Simulation summary

Formula  System  Method  Remark  Free energy of activation ΔG_act (25 °C, max. rise from reactants or any prior minimum) [kJ/mol]  log10(k_Eyring/s⁻¹) per bond at 25 °C with 1 mol/L etchant
the aqueous cleavage of the V-O bond of VO(OH)2-OVO(OH)2 (a cluster model of V2O5) by H2O2 (keeping its O-O bond)  3 further explicit waters, etchant at 1 mol/L, a path on which the metal first binds the new group  ωB97M-V/C-PCM//B3LYP-D4  this method missed its lab check; the metal has fewer neighbors than in many solids, so may react far more easily than its film; the metal may hold too few waters; ωB97M-V's barriers on metals are below measured ones; forms with a further bridge, which can be much lower, were left out  58.8  2.5
reaction of the F⁻ anion with Si(CH3)(OH)2–NHSiH3 (model compound for SiCN) that cleaves the Si–N linkage in water  3 additional explicit water molecules, 1 M etchant, associative mechanism  ωB97M-V/C-PCM//B3LYP-D4  this method missed its lab check; ωB97M-V's Si-N barriers are far below those from measured etch rates  75.6  -0.5